DFT results

* amorphous SiO2 film surface with an areal OH density of 4.1/nm², reaction O-[C6H12BO2]* + MoO2Cl2 → O-MoOCl2(O[C6H12BO2])* at a full inhibitor layer of pinacolborane (bound by HBpin + H* → BC6H12O2* + H2; 2.8 per nm²), 1.45 nm² surface unit cell, gas-phase pressure of 10 Pa: transition-state theory on optB88-vdW//r2SCAN+rVV10 (remark: not checked against measurements; an unconfirmed saddle; one patch of a glass that a learned potential made; the reference layer relaxed to a lower form; the slab has a lower form; with estimated vibrations) Arrhenius activation energy of the reaction from the adsorbed state (400 °C) 1.12 eV, log10 of the rate constant of the reaction from the adsorbed state in s⁻¹ (400 °C) 4.0, log10 of the reverse rate constant in s⁻¹ (400 °C) 7.1, log10 of the forward rate per site in s⁻¹, ignoring the reverse reaction (400 °C) -4.9
* amorphous In-Ga oxide (In:Ga = 1:1), O atom (bonded to 2 In and 1 Ga; 1.76 Å from the defect) at interstitial H (charge -1; as a hydroxyl; nearest metals Ga at 2.4 Å, Ga at 2.5 Å, In at 2.7 Å, In at 2.7 Å and Ga at 2.7 Å): LAK on r2SCAN geometries (remark: such values missed their lab check; a learned potential made the glass; metals trap two of the electrons, and in HSE06 such forms are almost never as stable as charge +1; includes a lasting rearrangement of the glass) quadrupole coupling C_Q of ¹⁷O 2.42 MHz
* a-InGaZnO (In:Ga:Zn = 2:1:2), H atom (neighbours Zn at 1.79 Å (which has 3 O), In at 1.96 Å (4 O), In at 2.42 Å (5 O); nearest O at 2.84 and 2.85 Å) at an O vacancy holding two H (charge +1; as two H on metals; the missing O was bonded to 3 In and 1 Zn; nearest metals In at 2.0 Å, Zn at 2.1 Å, In at 2.3 Å, In at 2.5 Å and Zn at 3.6 Å): LAK on r2SCAN geometries (remark: a learned potential made the glass; the structure isn't a minimum in HSE06; this form is never the stable one in HSE06) isotropic ¹H hyperfine coupling 78.5 MHz, principal ¹H hyperfine value (smallest in size) 76.3 MHz, principal ¹H hyperfine value (middle in size) 76.8 MHz, principal ¹H hyperfine value (largest in size) 82.4 MHz
* the gas-phase dissociative electron attachment e⁻ + CF3CH2I → CF3⁻ + CH2I, parent molecule: 1,1,1-trifluoro-2-iodoethane: ωB97M-V//ωB97X-D3(BJ) (remark: not checked against measurements) thermochemical threshold energy at 0 K 2.34 eV
* the reaction CH3C(CH2)NH2* → CH2C(CH2)NH2* + H* on Cu(111): rev-vdW-DF2 (remark: not checked against measurements) reaction energy (each species adsorbed separately) 0.37 eV
* the gas-phase reaction InCl2(StBu) → InCl2(SH) + Me2C=CH2: ωB97M-V//PBE0-D3(BJ) (remark: not checked against measurements) reaction enthalpy at 298 K 76.4 kJ/mol, Gibbs energy of reaction at 298 K and 1 bar 20 kJ/mol, Gibbs energy of reaction at 500 K and 1 bar -21 kJ/mol, Gibbs energy of reaction at 700 K and 1 bar -61 kJ/mol
* a-InGaZnO4 (cooling rate 3 K/ps), O atom (bonded to 1 Ga and 2 Zn; to 2 In and 2 Zn without the defect; 1.72 Å from the defect) at an O vacancy (charge +2; the missing O was bonded to 2 Ga and 1 Zn; nearest metals Ga at 1.9 Å, Zn at 1.9 Å, Ga at 2.0 Å, Zn at 3.2 Å and Zn at 3.3 Å): r2SCAN (remark: not checked against measurements; a learned potential made the glass; without the cell's charged background, about 0.2 eV higher per unit of positive charge; with the core hole its sign may differ) initial-state O 1s binding-energy shift (relative to its element's mean in the defect-free film) -0.28 eV, initial-state O 1s binding-energy shift (relative to the same atom without the defect) -0.20 eV
* a-Si3N4 surface bearing 4.3 NH2 groups and 4.3 NH groups per nm², isopropanol adsorbed, surface cell area 1.16 nm²: transition-state theory on r2SCAN+rVV10 (remark: not checked against measurements; one patch of a glass that a learned potential made; the slab has a lower form) Arrhenius activation energy of molecular desorption (250 °C) 0.81 eV, log10 of the prefactor of molecular desorption in s⁻¹ (250 °C) 16.9, log10 of the rate constant of molecular desorption in s⁻¹ (150 °C) 7.3, log10 of the rate constant of molecular desorption in s⁻¹ (250 °C) 9.1, log10 of the rate constant of molecular desorption in s⁻¹ (350 °C) 10.3, log10 of the rate constant of molecular desorption in s⁻¹ (450 °C) 11.2
* monoclinic HfO2 (P21/c), La on Hf's site, charge -1, no free-carrier scattering, 1e20 defects/cm³, averaged over directions: PBEsol (partly with r2SCAN force constants) + T-matrix and Boltzmann transport (remark: the same calculation in r2SCAN missed its lab check on dopants that give free carriers; the defect's scattering is probably a little low; the host's anharmonic force constants fit less well than usual) lattice thermal conductivity at 300 K (free paths limited by boundaries to 20 nm) 4.77 W/(m K), lattice thermal conductivity at 300 K (free paths limited by boundaries to 100 nm) 7.20 W/(m K), lattice thermal conductivity at 300 K (free paths limited by boundaries to 1000 nm) 9.90 W/(m K)
* dissociation of Al(N(CH3)2)Br2* into Al(N(CH3)2)Br* and Br* on Al-terminated γ-TiAl(110): rev-vdW-DF2 Al-Br distance in the transition state (breaking bond) 3.38 Å, magnitude of the transition state's imaginary frequency (rigid slab) 30 cm-1, net Bader charge on the adsorbate in the transition state -1.39 e, zero-point correction to the forward barrier -0.01 eV
* CH3CC(O)CCHCHC + O → CH2CC(O)CCHCHC + OH reaction with all species adsorbed on Ir(111): optB88-vdW//rev-vdW-DF2 (remark: the same calculation in rev-vdW-DF2 missed its lab check) activation barrier from the separately adsorbed reactants 1.20 eV
* two-atom system of uncharged Sr and Ba in free space, best candidate found for the electronic ground state: scalar-relativistic r2SCAN highest occupied orbital energy (0.35 Å apart) -3.90 eV, highest occupied orbital energy (0.4 Å apart) -4.33 eV, highest occupied orbital energy (0.45 Å apart) -4.20 eV, highest occupied orbital energy (0.5 Å apart) -4.73 eV, highest occupied orbital energy (0.6 Å apart) -3.89 eV, highest occupied orbital energy (0.7 Å apart) -2.73 eV
* solid C4H14N2Si2 (SMILES CN(C)N1[SiH2]CC[SiH2]1), molecular crystal, space group P21/c, Z = 4 in the primitive cell: rev-vdW-DF2 density 1.180 g/cm³, lattice constant along the unique axis 8.507 Å, lowest optical phonon wavenumber at Γ 38 cm-1
* a-InGaZnO (In:Ga:Zn = 1:3:6), Zn atom (bonded to 4 O at 1.93 to 2.24 Å), pristine, quenched model 1: r2SCAN with semicore states (remark: such values missed their lab check; a learned potential made the glass) quadrupole coupling C_Q of ⁶⁷Zn 37.6 MHz
* dissociation of adsorbed N2 into 2 adsorbed N atoms on Ni(111): optB88-vdW//rev-vdW-DF2 (remark: the same calculation in rev-vdW-DF2 missed its lab check) activation barrier from the adsorbed reactant 2.05 eV, energy of the transition state relative to the gas-phase reactant 1.52 eV
* solution-phase reaction H3PO4 + Ga(OH)2(NH2)(H2O) → NH3 + P(O)(OH)2(OGa(OH)2(H2O)) with water as the solvent, undissociated species, c = 1 mol/L, pure H2O as implicit solvent only: PBE0-D3(BJ)/SMD//B3LYP-D4 (remark: checked against only a few measurements) Gibbs energy of reaction at 25 °C 4.2 kJ/mol
* clean GaN(10-10) slab, C atom (in C2H5O; bonded to 3 H and C) of reacted EtOH (split into C2H5O (on Ga) and H (on N)), θ = 1.01 nm⁻²: r2SCAN ΔSCF on r2SCAN+rVV10 geometries (remark: not checked against measurements; other products may be lower) core-level C 1s binding-energy shift (relative to C bonded to 3 H and C in gaseous EtOH) -1.32 eV, initial-state part of the C 1s shift (relative to C bonded to 3 H and C in gaseous EtOH) 0.52 eV, final-state (screening) part of the C 1s shift (relative to C bonded to 3 H and C in gaseous EtOH) -1.84 eV
* gas-phase dissociative electron attachment e⁻ + BiMe → Bi + CH3⁻: r2SCAN-D4//ωB97X-D3(BJ) (remark: not checked against measurements) thermochemical threshold energy at 0 K 1.79 eV
* an isolated pair of neutral V and Ni atoms, lowest electronic state found, spin-unrestricted: scalar-relativistic r2SCAN expectation value of S² (1.1 Å apart) 3.80, expectation value of S² (1.2 Å apart) 3.76, expectation value of S² (1.3 Å apart) 3.77, expectation value of S² (1.4 Å apart) 3.77, expectation value of S² (1.5 Å apart) 3.79, expectation value of S² (1.6 Å apart) 3.82
* polar orthorhombic (Pca21) HfO2 with Al on 12.5% of the cation sites and compensating vacancies on 3.12% of the O sites, fully relaxed, one Hf28Al4O62 SQS, lowest unconstrained polarization switching pathway found for 32 f.u.: HSE06 on r2SCAN+rVV10 geometries (remark: not checked against measurements; a more distorted form of the stress-free polar phase is lower) switching barrier 87.0 meV per formula unit
* N occupying the oxygen site in amorphous 3:2:1 In-Ga-Zn oxide, average of 3 substituted O sites with 2 In and 2 Ga neighbors: HSE06 (remark: a learned potential made the glass; not checked against measurements, and a related check on crystals missed) reaction energy of filling the O vacancy (negative if favourable) (from ½N2, charge 0 when empty and -1 when filled, Fermi level at the conduction band minimum) 0.04 eV
* gas-phase dissociative electron attachment e⁻ + As(NMe2) → As⁻ + NMe2: r2SCAN-D4//ωB97X-D3(BJ) (remark: not checked against measurements; a ground state's spin is unsure) thermochemical threshold energy at 0 K 1.30 eV
* gas-phase electron-impact dissociative ionization e + PtBr2 → PtBr⁺ + Br + 2e: CCSD(T)//ωB97X-D3(BJ) (remark: not checked against measurements) thermochemical threshold energy at 0 K 12.40 eV
* amorphous Al2O3 film surface with an areal OH density of 7.2/nm², reaction O-H* + Mo(NtBu)2(NMe2)2 → O-Mo(NtBu)2(NMe2)* + HNMe2 (Mo(NtBu)2(NMe2)2 = bis(tert-butylimido)bis(dimethylamido)molybdenum) at a full inhibitor layer of butylphosphonic acid (bound by BuPO3H2 + OH* → PC4H10O3* + H2O; 5.4 per nm²), less one molecule per cell,, 1.11 nm² surface unit cell, gas-phase pressure of 10 Pa: transition-state theory on rev-vdW-DF2//r2SCAN+rVV10 (remark: not checked against measurements; crowded by its periodic images; from a constrained structure, not a true saddle; one patch of a glass that a learned potential made; the final products' energy is unknown; the reference layer relaxed to a lower form; the slab has a lower form; with estimated vibrations) log10 of the net rate per site in s⁻¹, ignoring competing reactions (150 °C) -104.4, log10 of the net rate per site in s⁻¹, ignoring competing reactions (250 °C) -85.6, log10 of the net rate per site in s⁻¹, ignoring competing reactions (350 °C) -72.7